First-principles data

Task: estimate the GGA-PBEsol result for ordered In0.8Ga0.2As(11-20) (R3m) (6.4 Å thin film).
Answer: mean distance to the nearest neighbour 2.575 Å, distance between the film's outermost nuclei 4.849 Å and shortest distance between two atoms 2.425 Å

Task: estimate the GGA-PBEsol result for the (11-20) surface of Al5PAs4 (R3m) (6.0 Å film).
Answer: mean distance to the nearest neighbour 2.415 Å, distance between the film's outermost nuclei 4.491 Å and shortest distance between two atoms 2.325 Å

Q: What does PBE+D3(BJ) give for a 2D sheet of CuGaBr4 (P2/m) (1L)?
A: The mean distance to the nearest neighbour is 2.564 Å, the height between the outermost atoms is 3.043 Å, the lattice constant a is 3.758 Å and the lattice constant b is 6.493 Å.

Q: What does GGA-PBE give for trigonal lithium metaniobate(11-20) (7.8 Å thin film)?
A: The mean distance to the nearest neighbour is 1.877 Å, the distance between the film's outermost nuclei is 8.144 Å and the shortest distance between two atoms is 1.765 Å.

Task: estimate the GGA-PBE result for ordered CoGe0.5Si0.5(100) (P2_1) (4.5 Å thin film).
Answer: mean distance to the nearest neighbour 2.350 Å, distance between the film's outermost nuclei 3.141 Å and shortest distance between two atoms 2.301 Å

Q: What does GGA-PBE give for SrCu2O3(100) (Pmmn) (6.0 Å thin film)?
A: The mean distance to the nearest neighbour is 2.020 Å, the distance between the film's outermost nuclei is 4.104 Å and the shortest distance between two atoms is 1.873 Å.

Q: What does GGA-PBEsol give for B2 HfCo(110) (Pm-3m) (13.2 Å thin film) (remark: not the ground state)?
A: The mean distance to the nearest neighbour is 2.620 Å, the distance between the film's outermost nuclei is 11.09 Å and the shortest distance between two atoms is 2.500 Å.

Q: What does PBE+D3(BJ) give for a sheet of 3R-MoS2 (R3m) (3 layers)?
A: The mean distance to the nearest neighbour is 2.400 Å, the height between the outermost atoms is 15.17 Å and the mean spacing of the layers is 6.016 Å.

Q: What does GGA-PBE give for the (11-20) surface of TaS (P-6m2) (9.8 Å film)?
A: The mean distance to the nearest neighbour is 2.502 Å, the distance between the film's outermost nuclei is 8.695 Å and the shortest distance between two atoms is 2.427 Å.

Q: What does GGA-PBEsol give for L12-ordered Au3Cu(111) (4.6 Å thin film)?
A: The mean distance to the nearest neighbour is 2.694 Å, the distance between the film's outermost nuclei is 2.432 Å and the shortest distance between two atoms is 2.694 Å.

Q: What does GGA-PBE give for LaCoSi(100) (P4/nmm) (4.1 Å thin film)?
A: The mean distance to the nearest neighbour is 2.307 Å, the distance between the film's outermost nuclei is 2.148 Å and the shortest distance between two atoms is 2.248 Å.

Task: estimate the GGA-PBEsol result for the (11-20) surface of O3-NaRhO2 (R-3m) (4.7 Å film).
Answer: mean distance to the nearest neighbour 2.061 Å, distance between the film's outermost nuclei 3.544 Å and shortest distance between two atoms 1.938 Å

Q: What does GGA-PBE give for 2-manganese tetraphosphide(001) (P-1) (9.8 Å thin film) (remark: doubtful)?
A: The mean distance to the nearest neighbour is 2.175 Å, the distance between the film's outermost nuclei is 9.134 Å and the shortest distance between two atoms is 2.094 Å.

Task: estimate the GGA-PBE result for the (010) surface of W2Ag (Fmmm) (11.1 Å film).
Answer: mean distance to the nearest neighbour 2.695 Å, distance between the film's outermost nuclei 9.356 Å and shortest distance between two atoms 2.562 Å

Task: estimate the GGA-PBEsol result for MnRh(110) (Pm-3m) (10.6 Å thin film).
Answer: mean distance to the nearest neighbour 2.546 Å, distance between the film's outermost nuclei 8.602 Å and shortest distance between two atoms 2.483 Å

Q: What does GGA-PBEsol give for Ga2AlAs2Sb(010) (Imm2) (8.3 Å thin film)?
A: The mean distance to the nearest neighbour is 2.478 Å, the distance between the film's outermost nuclei is 6.838 Å and the shortest distance between two atoms is 2.424 Å.

Q: What does DFT-LDA give for a slab cut parallel to the (001) plane of gadolinium monoantimonide (GdSb) (~9 Å thick, outermost Gd replaced by Lu)?
A: The mean distance to the nearest neighbour is 2.978 Å, the height between the outermost atoms is 6.225 Å and the distance from a replaced site to the nearest atom of the rest of the film is 2.892 Å.

Q: What does GGA-PBE give for the (100) surface of TiVO4 (P-421m) (9.2 Å film)?
A: The mean distance to the nearest neighbour is 1.830 Å, the distance between the film's outermost nuclei is 8.880 Å and the shortest distance between two atoms is 1.750 Å.

Q: What does GGA-PBE give for a 2D sheet of silicon monophosphide (SiP)?
A: The mean distance to the nearest neighbour is 2.278 Å, the height between the outermost atoms is 4.727 Å, the lattice constant a is 3.533 Å, the lattice constant b is 20.55 Å and the mean distance from Si to its 4 nearest neighbours is 2.302 Å.

Task: estimate the DFT-LDA result for PtPdSi2(100) (Pmn2_1) (5.3 Å thin film).
Answer: mean distance to the nearest neighbour 2.370 Å, distance between the film's outermost nuclei 3.380 Å and shortest distance between two atoms 2.351 Å

Task: estimate the GGA-PBE result for In2GaAl2Sb5(100) (Imm2) (4.5 Å thin film).
Answer: mean distance to the nearest neighbour 2.689 Å, distance between the film's outermost nuclei 2.964 Å and shortest distance between two atoms 2.643 Å

Task: estimate the GGA-PBEsol result for Cu3Se2(100) (P-42_1m) (9.4 Å thin film).
Answer: mean distance to the nearest neighbour 2.343 Å, distance between the film's outermost nuclei 9.147 Å and shortest distance between two atoms 2.302 Å

Q: What does GGA-PBEsol give for perovskite barium zirconium trisulfide(100) (Pnma) (10.6 Å thin film)?
A: The mean distance to the nearest neighbour is 2.589 Å, the distance between the film's outermost nuclei is 9.694 Å and the shortest distance between two atoms is 2.343 Å.

Q: What does DFT-LDA give for BaFe2S4(100) (I4/m) (3.6 Å thin film) (remark: doubtful)?
A: The mean distance to the nearest neighbour is 2.248 Å, the distance between the film's outermost nuclei is 2.922 Å and the shortest distance between two atoms is 2.088 Å.

Task: estimate the GGA-PBE result for the (110) surface of CuAlTe2 (I-42d) (4.3 Å film).
Answer: mean distance to the nearest neighbour 2.558 Å, distance between the film's outermost nuclei 3.155 Å and shortest distance between two atoms 2.515 Å

Task: estimate the GGA-PBEsol result for ordered Cd0.75Zn0.25Se(11-20) (P3m1) (8.4 Å thin film).
Answer: mean distance to the nearest neighbour 2.518 Å, distance between the film's outermost nuclei 6.918 Å and shortest distance between two atoms 2.371 Å

Task: estimate the GGA-PBEsol result for the (110) facet of manganese aluminum (MnAl) (P4/mmm) (7.7 Å thin film).
Answer: mean distance to the nearest neighbour 2.555 Å, distance between the film's outermost nuclei 5.963 Å and shortest distance between two atoms 2.523 Å

Q: What does GGA-PBEsol give for a slab cut parallel to the (111) plane of Ni3Ga (~8 Å thick, outermost Ga replaced by Al)?
A: The mean distance to the nearest neighbour is 2.454 Å, the height between the outermost atoms is 6.222 Å and the distance from a replaced site to the nearest atom of the rest of the film is 2.498 Å.

Q: What does GGA-PBE give for the (11-20) surface of PbCdSSe (R3m) (8.5 Å film)?
A: The mean distance to the nearest neighbour is 2.585 Å, the distance between the film's outermost nuclei is 6.542 Å and the shortest distance between two atoms is 2.442 Å.

Task: estimate the GGA-PBEsol result for the (11-20) surface of ZrNbN2 (P-6m2) (4.6 Å film).
Answer: mean distance to the nearest neighbour 2.035 Å, distance between the film's outermost nuclei 2.972 Å and shortest distance between two atoms 1.973 Å

Task: estimate the GGA-PBEsol result for ScGaAlN3(110) (I4mm) (4.3 Å thin film).
Answer: mean distance to the nearest neighbour 2.031 Å, distance between the film's outermost nuclei 2.268 Å and shortest distance between two atoms 1.983 Å

Task: estimate the r²SCAN result for Sn4GeSeTe4(11-20) (R3m) (8.7 Å thin film).
Answer: mean distance to the nearest neighbour 2.845 Å, distance between the film's outermost nuclei 6.722 Å and shortest distance between two atoms 2.574 Å